According to PBE, monoclinic intermetallic Ce₂Pt₂CdPb [Cm] (+4.5% biaxial strain in the (001) plane) has a d_max from Ce to its first coordination shell of 3.066 Å and an ε_zz (z normal to the (001) plane) of -2.996 %.